Computed values

With DFT (PBEsol), we obtain for Sc-substituted polar orthorhombic Hf0.5Zr0.5O2 with Sc on 6.25% of cation sites and 1.56% of the O sites vacant to compensate it ((001) film, +2% biaxial strain, one Hf15Zr15Sc2O63 SQS) (remark: not checked against measurements) an εr^S (static, mean) of 26.4, an out-of-plane static dielectric constant at fixed strain of 27.0, a mean electronic dielectric constant of 5.27, a static k value along the long a-axis at fixed strain of 22.5, an ε22(0), electronic plus ionic, at fixed strain of 29.7 and an εcc(0) at fixed strain, c being the polar axis of 27.0.

Calculations on Fe-substituted polar orthorhombic ZrO2 with Fe on 6.25% of cation sites and 1.56% of the O sites vacant to compensate it (σ = 0, single SQS configuration, Zr30Fe2O63) with hybrid DFT (HSE06) yield an εr^S (static, mean) of 26.1, a static k value along the long a-axis at fixed strain of 21.4, an ε22(0), electronic plus ionic, at fixed strain of 27.0 and an εcc(0) at fixed strain, c being the polar axis of 29.9.

With DFT (r2SCAN), we obtain for polar o-Hf0.5Zr0.5O2 with 6.25% of the cations replaced by Ce ((111) film, +3% biaxial strain, one Hf15Zr15Ce2O64 SQS) (remark: not checked against measurements) an εr^S (static, mean) of 31.5, an out-of-plane static dielectric constant at fixed strain of 30.0, a mean electronic dielectric constant of 4.97, a static k value along the long a-axis at fixed strain of 22.7, an ε22(0), electronic plus ionic, at fixed strain of 33.9 and an εcc(0) at fixed strain, c being the polar axis of 38.0.

With DFT (PBEsol), we obtain for polar orthorhombic (Pca21) HfO2 with N on 3.12% of the anion sites and compensating vacancies on 1.56% of the O sites ((111) film at -2% biaxial strain, Hf32O61N2 cell) (remark: not checked against measurements) an εr^S (static, mean) of 21.2, an out-of-plane static dielectric constant at fixed strain of 22.6, a mean electronic dielectric constant of 5.23, a static k value along the long a-axis at fixed strain of 19.1, an ε22(0), electronic plus ionic, at fixed strain of 22.5 and an εcc(0) at fixed strain, c being the polar axis of 22.1.

Calculations on monoclinic ZrO2 (P21/c) alloyed with C at 3.12% of the metal sites (σ = 0, single SQS configuration, Zr31CO64) with DFT (PBEsol) yield an εr^S (static, mean) of 19.8, a lowest eigenvalue of the clamped static dielectric tensor of 16.9, an intermediate principal value of the clamped static dielectric tensor of 20.7 and a greatest principal value of the static relative permittivity tensor at zero strain change of 21.8.

With DFT (LDA), we obtain for monoclinic (P21/c) Hf0.5Zr0.5O2 with Sn on 6.25% of the cation sites and uncompensated vacancies on 3.12% of the O sites (stress-free, one quasi-random Hf15Zr15Sn2O62 cell) (remark: not checked against measurements) an εr^S (static, mean) of 20.3, a mean electronic dielectric constant of 5.39, a lowest eigenvalue of the clamped static dielectric tensor of 16.7, an intermediate principal value of the clamped static dielectric tensor of 21.1 and a greatest principal value of the static relative permittivity tensor at zero strain change of 23.2.

With hybrid DFT (HSE06), we obtain for Al-doped, O-deficient Pca2_1 ZrO2 with Al on 6.25% of cation sites and O vacancies on 1.56% (charge-compensating) plus 3.12% (uncompensated) of the O sites (σ = 0, single SQS configuration, Zr30Al2O61) (remark: not checked against measurements) an εr^S (static, mean) of 25.0, a mean electronic dielectric constant of 4.94, a static k value along the long a-axis at fixed strain of 20.8, an ε22(0), electronic plus ionic, at fixed strain of 26.8 and an εcc(0) at fixed strain, c being the polar axis of 27.5.

With DFT (PBEsol), we obtain for polar orthorhombic (Pca21) Hf0.5Zr0.5O2 with Fe on 18.8% of the cation sites and compensating vacancies on 4.69% of the O sites (stress-free, one quasi-random Hf13Zr13Fe6O61 cell) (remark: the gap is narrow, which makes responses unsure; an electronic state is unsure) an εr^S (static, mean) of 27.0, a static k value along the long a-axis at fixed strain of 24.5, an ε22(0), electronic plus ionic, at fixed strain of 28.3 and an εcc(0) at fixed strain, c being the polar axis of 28.1.

With DFT (r2SCAN), we obtain for polar orthorhombic (Pca21) Hf0.5Zr0.5O2 with Sc on 6.25% of the cation sites, compensating vacancies on 1.56% of the O sites and uncompensated vacancies on 1.56% of the O sites (stress-free, one quasi-random Hf15Zr15Sc2O62 cell) (remark: not checked against measurements) an εr^S (static, mean) of 23.5, a mean electronic dielectric constant of 5.03, a static k value along the long a-axis at fixed strain of 20.5, an ε22(0), electronic plus ionic, at fixed strain of 24.8 and an εcc(0) at fixed strain, c being the polar axis of 25.4.

Calculations on P42/nmc tetragonal ZrO2, Gd on 6.25% of cation sites, compensating O vacancies on 1.56% of O sites (epitaxially strained to the (001) plane of the polar phase at -2% biaxial strain, in its own lowest-energy orientation, single Zr30Gd2O63 SQS) with DFT (r2SCAN) (remark: the same calculation in r2SCAN+rVV10 missed its lab check) yield an εr^S (static, mean) of 37.6, an out-of-plane static permittivity at fixed strain, fourfold axis in plane of 47.7, a lowest eigenvalue of the clamped static dielectric tensor of 21.3, an intermediate principal value of the clamped static dielectric tensor of 42.2 and a greatest principal value of the static relative permittivity tensor at zero strain change of 49.5.

Calculations on monoclinic ZrO2 (P21/c), 12.5% Ce on cation sites, with adjacent dopant planes stacked along the polar phase's c axis (fully relaxed Zr28Ce4O64 supercell) with r2SCAN+rVV10 yield an εr^S (static, mean) of 21.6, a lowest eigenvalue of the clamped static dielectric tensor of 18.0, an intermediate principal value of the clamped static dielectric tensor of 22.5 and a greatest principal value of the static relative permittivity tensor at zero strain change of 24.2.

With DFT (LDA), we obtain for (Er, F) co-doped rutile TiO2 with 1 Er replacing Ti and 1 F replacing O in 8 formula units (energetically preferred among the configurations studied, no residual stress, space group No. 8 (Cm), a ≤ b (ideal rutile host axes), monodomain at 0 K with strain held fixed) (remark: the same calculation in r2SCAN+rVV10 missed its lab check; a very soft mode makes the permittivity uncertain along one axis; the cell is polar, so this may be a frozen ferroelectric's response; undoped rutile TiO2 comes out much too soft) a mean zero-frequency dielectric permittivity ε(0) of 115, a static κ along the a axis of 135, a static permittivity εb of 135 and a static dielectric tensor component εcc of 73.3.

With DFT (PBEsol), we obtain for P42/nmc tetragonal HfO2, Zn on 9.38% of cation sites, compensating O vacancies on 4.69% of O sites (σ = 0, single SQS configuration, Hf29Zn3O61) (remark: the same calculation in r2SCAN+rVV10 missed its lab check; the tetragonal cell is distorted, and is tetragonal only on average) an εr^S (static, mean) of 25.3, a lowest eigenvalue of the clamped static dielectric tensor of 22.7, an intermediate principal value of the clamped static dielectric tensor of 25.8 and a greatest principal value of the static relative permittivity tensor at zero strain change of 27.5.

Calculations on vacancy-compensated Ca-doped HfO2 (monoclinic, P21/c) with 9.38% Ca on cation sites and 4.69% vacancies on O sites (σ = 0, single SQS configuration, Hf29Ca3O61) with DFT (PBEsol) yield an εr^S (static, mean) of 17.5, a lowest eigenvalue of the clamped static dielectric tensor of 15.4, an intermediate principal value of the clamped static dielectric tensor of 17.9 and a greatest principal value of the static relative permittivity tensor at zero strain change of 19.0.

Calculations on tetragonal (P42/nmc) HfO2 co-doped with Al on 12.5% and Ge on 6.25% of the cation sites, with compensating vacancies on 3.12% of the O sites (σ = 0, single SQS configuration, Hf26Al4Ge2O62) with DFT (PBEsol) (remark: the same calculation in r2SCAN+rVV10 missed its lab check; the tetragonal cell is distorted, and is tetragonal only on average) yield an εr^S (static, mean) of 24.2, a lowest eigenvalue of the clamped static dielectric tensor of 20.0, an intermediate principal value of the clamped static dielectric tensor of 24.3 and a greatest principal value of the static relative permittivity tensor at zero strain change of 28.4.

With r2SCAN+rVV10 with PBEsol's Born charges and ε∞, we obtain for rutile TiO2 with 1 Be for Ti and 2 F for O in 8 formula units (lowest arrangement found, stress-free, space group Cm, the ideal rutile cell's axes a ≤ b, single domain at 0 K and fixed strain) (remark: this method missed its lab check; the cell is polar, so this may be a frozen ferroelectric's response; undoped rutile TiO2 comes out much too soft) a mean zero-frequency dielectric permittivity ε(0) of 79.0, a static κ along the a axis of 82.1, a static permittivity εb of 66.4 and a static dielectric tensor component εcc of 88.3.

Calculations on tetragonal (P42/nmc) ZrO2 with Ga on 6.25% of the cation sites and compensating vacancies on 1.56% of the O sites (clamped to the polar phase's (111) plane at -3% biaxial strain, in its own lowest orientation, one quasi-random Zr30Ga2O63 cell) with DFT (LDA) (remark: the same calculation in r2SCAN+rVV10 missed its lab check) yield an εr^S (static, mean) of 33.4, a static permittivity normal to the film at fixed strain, with its fourfold axis at about 55° to the film's normal of 42.2, a lowest eigenvalue of the clamped static dielectric tensor of 20.1, an intermediate principal value of the clamped static dielectric tensor of 31.0 and a greatest principal value of the static relative permittivity tensor at zero strain change of 49.2.

With r2SCAN+rVV10 with PBEsol's Born charges and ε∞, we obtain for anatase TiO2 with 1 In for Ti and 1 P for Ti in 8 formula units (lowest arrangement found, stress-free, space group Cm, the ideal anatase cell's axes a ≤ b, single domain at 0 K and fixed strain) (remark: this method missed its lab check; the cell is polar, so this may be a frozen ferroelectric's response) a mean zero-frequency dielectric permittivity ε(0) of 30.3, a static κ along the a axis of 41.3, a static permittivity εb of 32.0 and a static dielectric tensor component εcc of 17.6.

With DFT (r2SCAN), we obtain for Y-substituted polar orthorhombic HfO2 with Y on 6.25% of cation sites and 1.56% of the O sites vacant to compensate it ((001) film, -2% biaxial strain, one Hf30Y2O63 SQS) (remark: not checked against measurements) an εr^S (static, mean) of 20.2, an out-of-plane static dielectric constant at fixed strain of 21.9, a mean electronic dielectric constant of 4.66, a static k value along the long a-axis at fixed strain of 17.8, an ε22(0), electronic plus ionic, at fixed strain of 20.9 and an εcc(0) at fixed strain, c being the polar axis of 21.9.

Calculations on Ti-doped t-Hf0.5Zr0.5O2 (P42/nmc, 6.25% Ti on cation sites) (σ = 0, single SQS configuration, Hf15Zr15Ti2O64) with DFT (PBEsol) (remark: the same calculation in r2SCAN+rVV10 missed its lab check; the cell is held, and may deform if free; functionals disagree widely) yield an εr^S (static, mean) of 60.9, a lowest eigenvalue of the clamped static dielectric tensor of 19.9, an intermediate principal value of the clamped static dielectric tensor of 76.7 and a greatest principal value of the static relative permittivity tensor at zero strain change of 86.2.

Calculations on a rocksalt MgO/BeO (111) superlattice (period of 3 + 1 cation planes, relaxed to zero stress, C2/m, pseudocubic frame with a ≤ b ≤ c, mechanically clamped single-domain response at 0 K) with DFT (LDA) (remark: not checked against measurements; the rock-salt cell is probably only metastable; r2SCAN+rVV10 misses the rise in permittivity seen in real (Be,Mg)O films) yield a mean zero-frequency dielectric permittivity ε(0) of 10.6, a static k value (out of plane) of 10.5, a static κ along the a axis of 8.46, a static permittivity εb of 11.7 and a static dielectric tensor component εcc of 11.7.

With r2SCAN+rVV10 with PBEsol's Born charges and ε∞, we obtain for a (100) superlattice of rutile TiO2 and HfO2 (5 and 1 cation planes in turn, stress-free, space group P2, the ideal rutile cell's axes, single domain at 0 K and fixed strain) (remark: this method missed its lab check; the rutile cell can't hold a distortion that may lower it; functionals disagree on whether it's polar; the cell is polar, so this may be a frozen ferroelectric's response; undoped rutile TiO2 comes out much too soft) a mean zero-frequency dielectric permittivity ε(0) of 237, a static k value (out of plane) of 104, a static κ along the a axis of 104, a static permittivity εb of 141 and a static dielectric tensor component εcc of 465.

Calculations on tetragonal (P42/nmc) ZrO2 with Lu on 6.25% of the cation sites and compensating vacancies on 1.56% of the O sites (clamped to the polar phase's (111) plane at -2% biaxial strain, in its own lowest orientation, one quasi-random Zr30Lu2O63 cell) with DFT (PBEsol) (remark: the same calculation in r2SCAN+rVV10 missed its lab check) yield an εr^S (static, mean) of 38.5, a static permittivity normal to the film at fixed strain, with its fourfold axis at about 55° to the film's normal of 45.8, a lowest eigenvalue of the clamped static dielectric tensor of 21.7, an intermediate principal value of the clamped static dielectric tensor of 37.9 and a greatest principal value of the static relative permittivity tensor at zero strain change of 55.8.

Calculations on perovskite (SrTiO3)_8 containing 1 substitutional Mg at Sr positions (stress-free, space group Amm2, pseudocubic axes a ≤ b ≤ c, single domain at 0 K and fixed strain) with DFT (LDA) (remark: the same calculation in r2SCAN+rVV10 missed its lab check; the cell is polar, so this may be a frozen ferroelectric's response; omits the quantum motion that keeps real SrTiO3 non-polar) yield a mean zero-frequency dielectric permittivity ε(0) of 81.1, a static κ along the a axis of 134, a static permittivity εb of 54.5 and a static dielectric tensor component εcc of 54.5.

Calculations on polar orthorhombic (Pca21) HfO2 with Ti on 12.5% of the cation sites ((001) film at 0% biaxial strain, one quasi-random Hf28Ti4O64 cell) with DFT (LDA) (remark: not checked against measurements) yield an εr^S (static, mean) of 24.5, an out-of-plane static dielectric constant at fixed strain of 24.1, a mean electronic dielectric constant of 5.48, a static k value along the long a-axis at fixed strain of 22.0, an ε22(0), electronic plus ionic, at fixed strain of 27.4 and an εcc(0) at fixed strain, c being the polar axis of 24.1.

Calculations on Ca- and W-codoped o-Hf0.5Zr0.5O2 (Pca2₁), Ca at 6.25% and W at 6.25% of the cation sublattice (σ = 0, single SQS configuration, Hf14Zr14Ca2W2O64) with DFT (PBEsol) yield an εr^S (static, mean) of 25.8, a static k value along the long a-axis at fixed strain of 22.4, an ε22(0), electronic plus ionic, at fixed strain of 28.5 and an εcc(0) at fixed strain, c being the polar axis of 26.3.

Calculations on (Al, F) co-doped rutile TiO2 with 1 Al replacing Ti and 1 F replacing O in 8 formula units (single-domain (101) thin film coherent with RuO2, at 0 K and constant strain, energetically preferred among sampled configurations, P1 structure, axes of the rutile parent cell) with DFT (PBEsol) (remark: the same calculation in r2SCAN+rVV10 missed its lab check; for one orientation of the dopants; undoped rutile TiO2 comes out much too soft) yield a mean zero-frequency dielectric permittivity ε(0) of 99.6, an out-of-plane static κ of 121, a static κ along the a axis of 88.7, a static permittivity εb of 74.7 and a static dielectric tensor component εcc of 135.

With DFT (PBEsol), we obtain for perovskite CaTiO3 with 6 Y for Ca and 6 Al for Ti in 8 formula units (one quasi-random cell, stress-free, space group Pm, pseudocubic axes a ≤ b ≤ c, single domain at 0 K and fixed strain) (remark: the same calculation in r2SCAN+rVV10 missed its lab check; the perovskite cell's tilts and polarity may come from its cation order; r2SCAN+rVV10 overestimates undoped CaTiO3's permittivity) a mean zero-frequency dielectric permittivity ε(0) of 22.5, a static κ along the a axis of 25.5, a static permittivity εb of 21.4 and a static dielectric tensor component εcc of 20.6.

Calculations on polar orthorhombic (Pca21) Hf0.5Zr0.5O2 with uncompensated vacancies on 4.69% of the O sites (stress-free, one quasi-random Hf16Zr16O61 cell) with DFT (PBEsol) (remark: not checked against measurements) yield an εr^S (static, mean) of 24.2, a mean electronic dielectric constant of 6.09, a static k value along the long a-axis at fixed strain of 21.7, an ε22(0), electronic plus ionic, at fixed strain of 26.3 and an εcc(0) at fixed strain, c being the polar axis of 24.5.

With DFT (PBEsol), we obtain for anatase TiO2 with 4 Sn for Ti in 8 formula units (one quasi-random cell, stress-free, space group P2221, the ideal anatase cell's axes a ≤ b, single domain at 0 K and fixed strain) (remark: the same calculation in r2SCAN+rVV10 missed its lab check; a very soft mode makes the permittivity uncertain along one axis) a mean zero-frequency dielectric permittivity ε(0) of 70.8, a static κ along the a axis of 99.0, a static permittivity εb of 99.0 and a static dielectric tensor component εcc of 14.5.

With DFT (PBEsol), we obtain for P42/nmc tetragonal ZrO2, Be on 9.38% of cation sites, compensating O vacancies on 4.69% of O sites (σ = 0, single SQS configuration, Zr29Be3O61) (remark: the same calculation in r2SCAN+rVV10 missed its lab check; the tetragonal cell is distorted, and is tetragonal only on average) an εr^S (static, mean) of 27.1, a lowest eigenvalue of the clamped static dielectric tensor of 26.0, an intermediate principal value of the clamped static dielectric tensor of 27.0 and a greatest principal value of the static relative permittivity tensor at zero strain change of 28.2.

Calculations on vacancy-compensated Sr-doped HfO2 (monoclinic, P21/c) with 3.12% Sr on cation sites and 1.56% vacancies on O sites (epitaxially strained to the (001) plane of the polar phase at +2% biaxial strain, in its own lowest-energy orientation, single Hf31SrO63 SQS) with DFT (PBEsol) (remark: not checked against measurements) yield an εr^S (static, mean) of 18.3, an out-of-plane static dielectric constant at constant strain, long and twofold axes lying in the film plane of 20.7, a mean electronic dielectric constant of 4.88, a lowest eigenvalue of the clamped static dielectric tensor of 15.5, an intermediate principal value of the clamped static dielectric tensor of 18.6 and a greatest principal value of the static relative permittivity tensor at zero strain change of 20.7.